crystal  space group  case  theory  specific surface energy [J/m²]
hexagonal CoTaB  P-62m, #189  (20-21) surface plane  DFT-r2SCAN  3.3
monoclinic Pd5CoSi2  P2_1/m, #11  (11-1) surface plane  DFT-r2SCAN  1.6